isolated slab with 5 metal-atom layers built from bulk P21/c Hf0.5Zr0.5O2 in the (010) orientation, Hf and Zr ordered on alternating planes, unpassivated by r2SCAN+rVV10 (remark: not checked against measurements; it may have no barrier to the lower form; only metastable) -> surface stress along the cell's 5.11 Å edge (positive if tensile) 1.21 N/m, surface stress perpendicular to the cell's 5.11 Å edge (positive if tensile) 2.80 N/m, magnitude of the shear surface stress along the cell's 5.11 Å edge 0.27 N/m